Calculated properties

Within r²SCAN, an O atom (bonded to 1 Ga and 2 Zn; 3.37 Å from the defect) at an O vacancy (charge 0; the missing O was bonded to 2 In and 2 Zn; nearest metals In at 2.1 Å, In at 2.1 Å, Zn at 2.5 Å, Zn at 2.6 Å and Ga at 3.7 Å) in low-density amorphous InGaZnO4 (5.24 g/cm³) (remark: such values missed their lab check; a learned potential made the glass; includes a lasting rearrangement of the glass) is found to have a quadrupole coupling C_Q of ¹⁷O of 4.78 MHz and a field-gradient asymmetry η of 0.34.

An O atom (neighbours In at 2.10 Å (which has 5 O), In at 2.18 Å (6 O), In at 2.25 Å (5 O), In at 2.32 Å (5 O); 1.45 Å from the defect) at an O vacancy holding one H (charge -1; as H on metal; the missing O was bonded to 3 In and 1 Zn; nearest metals Zn at 1.7 Å, In at 2.1 Å, In at 2.4 Å, In at 2.5 Å and In at 3.5 Å) in amorphous In-Ga-Zn oxide (In:Ga:Zn = 3:1:2) was studied in HSE06 on r2SCAN geometries (remark: such values missed their lab check; a learned potential made the glass; it may ionize in a larger cell; metals trap two of the electrons, and in HSE06 such forms are almost never as stable as charge +1; the sign means little, as η is near 1), where its quadrupole coupling C_Q of ¹⁷O equals -3.08 MHz and its field-gradient asymmetry η equals 0.93.

An O atom (bonded to 1 In and 2 Ga; 1.58 Å from the defect) at interstitial H (charge -1; as a hydroxyl; nearest metals Ga at 2.3 Å, Ga at 2.4 Å, In at 2.6 Å, Ga at 2.8 Å and Ga at 3.0 Å) in amorphous In-Ga oxide (In:Ga = 1:5) was studied in HSE06 on r2SCAN geometries (remark: such values missed their lab check; a learned potential made the glass; metals trap two of the electrons, and in HSE06 such forms are almost never as stable as charge +1), where its quadrupole coupling C_Q of ¹⁷O equals 3.52 MHz.

Within LAK on r2SCAN geometries, an O atom (bonded to 2 In, 1 Ga and 1 Zn at 1.90 to 2.29 Å) in amorphous 2:1:1 indium-gallium-zinc oxide (defect-free, quenched sample 3) (remark: such values missed their lab check; a learned potential made the glass) is found to have a quadrupole coupling C_Q of ¹⁷O of -2.85 MHz.

An O atom (bonded to 1 In and 3 Zn; 2.65 Å from the defect) at interstitial H (charge -1; as H on metal; nearest metals In at 1.9 Å, In at 1.9 Å, Ga at 2.7 Å, Zn at 3.0 Å and Zn at 3.0 Å) in amorphous 3:1:1 indium-gallium-zinc oxide was studied in HSE06 on r2SCAN geometries (remark: such values missed their lab check; a learned potential made the glass; usually not the lowest form at this charge; includes a lasting rearrangement of the glass), where its quadrupole coupling C_Q of ¹⁷O equals 2.84 MHz.

Within HSE06 on r2SCAN geometries, an O atom (bonded to 3 Ga at 1.89 to 1.98 Å) in amorphous 1:2:1 indium-gallium-zinc oxide (defect-free, quenched sample 3) (remark: such values missed their lab check; a learned potential made the glass) is found to have a quadrupole coupling C_Q of ¹⁷O of 4.62 MHz.

Within r2SCAN with semicore states, an O atom (bonded to 3 In at 2.11 to 2.13 Å) in amorphous In2O3 (defect-free, quenched sample 3) (remark: such values missed their lab check; a learned potential made the glass) is found to have a quadrupole coupling C_Q of ¹⁷O of 2.54 MHz.

Within HSE06 on r2SCAN geometries, an O atom (bonded to 1 In, 1 Ga and 1 Zn; 3.46 Å from the defect) at an O vacancy holding two H (charge 0; as two H on metals; the missing O was bonded to 1 In, 1 Ga and 1 Zn; nearest metals Ga at 2.2 Å, Zn at 2.2 Å, In at 2.3 Å, Zn at 3.3 Å and Zn at 3.5 Å) in amorphous 1:3:6 indium-gallium-zinc oxide (remark: such values missed their lab check; a learned potential made the glass) is found to have a quadrupole coupling C_Q of ¹⁷O of 5.56 MHz.

An O atom (bonded to 4 In; 2.97 Å from the defect) at an O vacancy holding one H (charge -1; as H on metal; the missing O was bonded to 2 In and 1 Ga; nearest metals Ga at 2.0 Å, In at 2.7 Å, In at 3.0 Å, In at 3.1 Å and In at 3.4 Å) in amorphous 10:1:1 indium-gallium-zinc oxide was studied in HSE06 on r2SCAN geometries (remark: such values missed their lab check; a learned potential made the glass; it may ionize in a larger cell; metals trap two of the electrons, and in HSE06 such forms are almost never as stable as charge +1; includes a lasting rearrangement of the glass), where its quadrupole coupling C_Q of ¹⁷O equals -2.98 MHz.

Within r²SCAN, an O atom (bonded to 3 Ga; 2.91 Å from the defect) at an O vacancy (charge 0; the missing O was bonded to 3 Ga; nearest metals Ga at 1.4 Å, Ga at 1.5 Å, Ga at 2.3 Å, Ga at 3.2 Å and Ga at 3.6 Å) in amorphous Ga2O3 (remark: such values missed their lab check; a learned potential made the glass; the sign means little, as η is near 1) is found to have a quadrupole coupling C_Q of ¹⁷O of 5.10 MHz and a field-gradient asymmetry η of 0.93.

Within LAK on r2SCAN geometries, an O atom (bonded to 1 In and 2 Zn at 1.89 to 2.08 Å) in amorphous 2:1:2 indium-gallium-zinc oxide (defect-free, quenched sample 1) (remark: such values missed their lab check; a learned potential made the glass) is found to have a quadrupole coupling C_Q of ¹⁷O of 4.12 MHz.

Within r²SCAN, an O atom (bonded to 2 In and 2 Zn; 3.16 Å from the defect) at an O vacancy (charge 0; the missing O was bonded to 3 In and 1 Zn; nearest metals In at 1.5 Å, Zn at 1.8 Å, In at 2.3 Å, In at 2.9 Å and Zn at 3.3 Å) in amorphous 5:1:6 indium-gallium-zinc oxide (remark: such values missed their lab check; a learned potential made the glass) is found to have a quadrupole coupling C_Q of ¹⁷O of -2.81 MHz and a field-gradient asymmetry η of 0.36.

An O atom (bonded to 2 In and 2 Zn; 3.77 Å from the defect) at an O vacancy (charge +2; the missing O was bonded to 1 In and 3 Zn; nearest metals Zn at 1.9 Å, In at 2.6 Å, Zn at 2.7 Å, Zn at 2.7 Å and Zn at 3.1 Å) in amorphous In-Zn oxide (In:Zn = 1:3) was studied in LAK on r2SCAN geometries (remark: such values missed their lab check; a learned potential made the glass), where its quadrupole coupling C_Q of ¹⁷O equals 2.07 MHz.

Within r²SCAN, an O atom (bonded to 2 In and 2 Zn; 2.98 Å from the defect) at an O vacancy holding one H (charge +1; as H on metal; the missing O was bonded to 4 In; nearest metals In at 2.0 Å, In at 2.2 Å, In at 2.8 Å, In at 3.0 Å and In at 3.6 Å) in In-Zn-O in the amorphous phase (In:Zn at. ratio 5:1) (remark: such values missed their lab check; a learned potential made the glass) is found to have a quadrupole coupling C_Q of ¹⁷O of 2.17 MHz and a field-gradient asymmetry η of 0.19.

An O atom (bonded to 3 Ga; 3.86 Å from the defect) at interstitial H (charge +1; as a hydroxyl; nearest metals Ga at 2.4 Å, Zn at 2.5 Å, Zn at 2.5 Å, Ga at 2.7 Å and Ga at 2.8 Å) in amorphous Ga-Zn oxide (Ga:Zn = 2:1) was studied in HSE06 on r2SCAN geometries (remark: such values missed their lab check; a learned potential made the glass), where its quadrupole coupling C_Q of ¹⁷O equals 5.58 MHz.

An O atom (bonded to 1 In and 3 Zn; 3.08 Å from the defect) at an O vacancy holding one H (charge +1; as H on metal; the missing O was bonded to 3 In and 1 Zn; nearest metals Zn at 1.9 Å, In at 2.2 Å, In at 2.6 Å, In at 2.7 Å and Zn at 2.7 Å) in amorphous In-Zn oxide (In:Zn = 1:1) was studied in r²SCAN (remark: such values missed their lab check; a learned potential made the glass), where its quadrupole coupling C_Q of ¹⁷O equals -1.35 MHz and its field-gradient asymmetry η equals 0.42.

Within HSE06 on r2SCAN geometries, an O atom (bonded to 4 Zn at 1.89 to 2.08 Å) in amorphous 1:1:4 indium-gallium-zinc oxide (defect-free, quenched sample 2) (remark: such values missed their lab check; a learned potential made the glass) is found to have a quadrupole coupling C_Q of ¹⁷O of -0.98 MHz.

Within LAK on r2SCAN geometries, an O atom (bonded to 1 In, 1 Ga and 2 Zn; 2.93 Å from the defect) at an O vacancy holding two H (charge 0; as two H on metals; the missing O was bonded to 1 In, 1 Ga and 2 Zn; nearest metals Ga at 1.9 Å, Zn at 2.1 Å, Zn at 2.1 Å, In at 2.4 Å and Zn at 3.3 Å) in amorphous 2:1:3 indium-gallium-zinc oxide (remark: such values missed their lab check; a learned potential made the glass) is found to have a quadrupole coupling C_Q of ¹⁷O of 1.88 MHz.

Within LAK on r2SCAN geometries, an O atom (bonded to 3 Ga; 3.57 Å from the defect) at an O vacancy holding one H (charge -1; as H on metal; the missing O was bonded to 2 In and 1 Ga; nearest metals Ga at 1.8 Å, In at 2.2 Å, In at 2.2 Å, Ga at 3.4 Å and In at 3.5 Å) in amorphous In-Ga-Zn oxide (In:Ga:Zn = 2:3:1) (remark: such values missed their lab check; a learned potential made the glass; it may ionize in a larger cell; metals trap two of the electrons, and in HSE06 such forms are almost never as stable as charge +1; includes a lasting rearrangement of the glass) is found to have a quadrupole coupling C_Q of ¹⁷O of 5.17 MHz.

Within LAK on r2SCAN geometries, an O atom (bonded to 1 In and 2 Ga; to 3 Ga without the defect; 1.52 Å from the defect) at an O vacancy (charge +2; the missing O was bonded to 1 In and 2 Ga; nearest metals Ga at 1.7 Å, Ga at 1.8 Å, In at 2.1 Å, Ga at 3.0 Å and Ga at 3.2 Å) in In-Ga-O in the amorphous phase (In:Ga at. ratio 1:1) (remark: such values missed their lab check; a learned potential made the glass) is found to have a quadrupole coupling C_Q of ¹⁷O of 3.79 MHz.

Within LAK on r2SCAN geometries, an O atom (bonded to 4 In; 3.55 Å from the defect) at interstitial H (charge +1; as a hydroxyl; nearest metals Ga at 2.4 Å, In at 2.5 Å, Ga at 2.5 Å, In at 2.6 Å and In at 3.3 Å) in In-Ga-O in the amorphous phase (In:Ga at. ratio 3:1) (remark: such values missed their lab check; a learned potential made the glass) is found to have a quadrupole coupling C_Q of ¹⁷O of 2.26 MHz.

Within r²SCAN, an O atom (bonded to 1 Ga and 2 Zn at 1.84 to 1.97 Å) in amorphous 1:1:2 indium-gallium-zinc oxide (defect-free, quenched sample 3) (remark: such values missed their lab check; a learned potential made the glass) is found to have a quadrupole coupling C_Q of ¹⁷O of 6.21 MHz and a field-gradient asymmetry η of 0.21.

An O atom (bonded to 3 In and 1 Zn; 2.87 Å from the defect) at interstitial H (charge -1; as H on metal; nearest metals In at 1.8 Å, In at 1.9 Å, Zn at 3.1 Å, In at 3.3 Å and Ga at 3.3 Å) in amorphous 4:1:1 indium-gallium-zinc oxide was studied in LAK on r2SCAN geometries (remark: such values missed their lab check; a learned potential made the glass; usually not the lowest form at this charge), where its quadrupole coupling C_Q of ¹⁷O equals -1.48 MHz.

An O atom (bonded to 1 In, 1 Ga and 1 Zn; to 2 In, 1 Ga and 1 Zn without the defect; 3.26 Å from the defect) at an O vacancy holding two H (charge 0; as two H on metals; the missing O was bonded to 4 In; nearest metals In at 2.1 Å, In at 2.2 Å, In at 2.6 Å, In at 2.6 Å and In at 3.3 Å) in amorphous 4:2:3 indium-gallium-zinc oxide was studied in LAK on r2SCAN geometries (remark: such values missed their lab check; a learned potential made the glass), where its quadrupole coupling C_Q of ¹⁷O equals 3.46 MHz.

An O atom (bonded to 3 In and 1 Zn; 2.62 Å from the defect) at an O vacancy holding two H (charge +2; as one H on metal and a hydroxyl; the missing O was bonded to 3 In and 1 Ga; nearest metals Ga at 1.8 Å, In at 2.3 Å, In at 2.3 Å, In at 2.3 Å and In at 3.5 Å) in amorphous 5:1:3 indium-gallium-zinc oxide was studied in r²SCAN (remark: such values missed their lab check; a learned potential made the glass), where its quadrupole coupling C_Q of ¹⁷O equals -3.20 MHz and its field-gradient asymmetry η equals 0.80.

Within r²SCAN, an O atom (bonded to 1 In and 2 Ga; 3.04 Å from the defect) at interstitial H (charge -1; as H on metal; nearest metals In at 1.8 Å, Zn at 2.2 Å, Zn at 2.9 Å, Zn at 2.9 Å and Ga at 3.1 Å) in amorphous 1:3:2 indium-gallium-zinc oxide (remark: such values missed their lab check; a learned potential made the glass; usually not the lowest form at this charge; includes a lasting rearrangement of the glass) is found to have a quadrupole coupling C_Q of ¹⁷O of 4.56 MHz and a field-gradient asymmetry η of 0.44.

An O atom (bonded to 3 In and 1 Zn; 3.28 Å from the defect) at interstitial H (charge +1; as a hydroxyl; nearest metals Zn at 2.4 Å, In at 2.7 Å, In at 2.7 Å, Zn at 2.8 Å and In at 2.9 Å) in amorphous In-Zn oxide (In:Zn = 2:1) was studied in HSE06 on r2SCAN geometries (remark: such values missed their lab check; a learned potential made the glass; includes a lasting rearrangement of the glass), where its quadrupole coupling C_Q of ¹⁷O equals 2.72 MHz.